DFT (PBEsol) run on Al4As3P [Pmm2], under biaxial strain of -0.8% in the (001) plane (remark: doubtful) finished: direction-averaged hole mass m_h (harmonic mean) = 0.261 mₑ
DFT (PBE) run on BaC2MgO6 [R-3c], at 4 GPa finished: direction-averaged hole mass m_h (harmonic mean) = 2.923 mₑ
RPBE run on Al2Ga2InSb5 [R3m] (remark: doubtful: the gap is so narrow that the bands may be inverted) finished: direction-averaged hole mass m_h (harmonic mean) = 0.077 mₑ
DFT (PBEsol) run on Ga2N7Y5 [R3m] (remark: doubtful) finished: direction-averaged hole mass m_h (harmonic mean) = 5.958 mₑ
GLLB-SC run on Cu2MgO4 [I41/a] (remark: doubtful) finished: direction-averaged hole mass m_h (harmonic mean) = 3.050 mₑ
DFT (PBEsol) run on La2YLuO6 [P3m1] finished: direction-averaged hole mass m_h (harmonic mean) = 3.572 mₑ, isotropic shear modulus μ (Hill approximation) = 39.13 GPa, Young's modulus (Voigt–Reuss–Hill average) = 107.4 GPa, second-order elastic constant C11 = 221.7 GPa, second-order elastic constant C12 = 152.8 GPa
DFT (r2SCAN) run on alpha-cristobalite-like carbon dioxide, -3.6% equibiaxial strain in (001), other strain components zero finished: direction-averaged hole mass m_h (harmonic mean) = 1.362 mₑ, strain-induced change in total energy = 29.47 meV/atom, average in-plane stress (tensile positive) = -17.07 GPa
DFT (r2SCAN) run on CdMgTe2 [P3m1] finished: direction-averaged hole mass m_h (harmonic mean) = 0.358 mₑ
rev-vdW-DF2 run on hafnium germanate [I41/a] (remark: doubtful) finished: direction-averaged hole mass m_h (harmonic mean) = 3.925 mₑ
PBE+D3(BJ) run on Al6As7Ga [R3m] finished: direction-averaged hole mass m_h (harmonic mean) = 0.215 mₑ
DFT (PBE) run on ScGe2SbS5 [P3m1] finished: direction-averaged hole mass m_h (harmonic mean) = 1.256 mₑ
DFT (r2SCAN) run on PtS8Zr3 [R-3m] finished: direction-averaged hole mass m_h (harmonic mean) = 0.694 mₑ